First-principles data

formula; symmetry; system; method; remark; result
CsRbIn2As2O; Cm, no. 8; -; vdW-DF3-opt2; -; "hole effective mass (harmonic mean over directions) 0.434 m₀; mixing enthalpy with respect to C2/m Cs2In2As2O and C2/m Rb2In2As2O 2.690 meV per atom"
La2PdO2; I4/mmm, no. 139; -; vdW-DF2; -; hole effective mass (harmonic mean over directions) 0.291 m₀
MgPb7Se4S4; Cm, no. 8; -; PBEsol; -; "hole effective mass (harmonic mean over directions) 0.249 m₀; mixing enthalpy with respect to C2/m MgPb7Se8 and C2/m MgPb7S8 7.834 meV per atom"
Cu2CoIrS4; Pm, no. 6; -; LDA; -; hole effective mass (harmonic mean over directions) 0.982 m₀
Ca2AgGaSe4; I-42m, no. 121; -; LDA; -; hole effective mass (harmonic mean over directions) 2.037 m₀
HfSSe; C2/c; sheet, 2 layers; rMS-RPBEl; -; hole effective mass (harmonic mean over directions) 0.231 m₀
BaSn2Te3; C2/c, no. 15; -; TM; doubtful; hole effective mass (harmonic mean over directions) 0.325 m₀
CsSrBi; P4/nmm, no. 129; -; SCAN+rVV10; -; hole effective mass (harmonic mean over directions) 1.018 m₀
In2S3 (indium sulfide); Cm, no. 8; ultrathin sheet, 2 layers; mTASK; -; hole effective mass (harmonic mean over directions) 0.823 m₀
InTe (indium monotelluride); R-3m, no. 166; ultrathin sheet, 2 layers; optB86b-vdW; -; hole effective mass (harmonic mean over directions) 1.651 m₀
In6AlGaPtO8; F-43m, no. 216; -; MVS; doubtful; hole effective mass (harmonic mean over directions) 1.664 m₀
CaZnO2; Pnma, no. 62; -; r2SCAN; doubtful; hole effective mass (harmonic mean over directions) 1.330 m₀